First-principles data

Task: estimate the DFT-HSE06 result for the (11$\bar{2}$0) surface plane of NbCu$_{2}$ in P6/mmm, #191 (thickness t = 10.6 Å).
Answer: density of states within about 0.2 eV of the Fermi energy 0.573 states/eV per atom

Q: What does DFT-PBEsol give for the (010) surface of TiAlNb2C4 in C2/m (7.7 Å film)?
A: The density of states within about 0.2 eV of the Fermi energy is 0.379 states/eV per atom.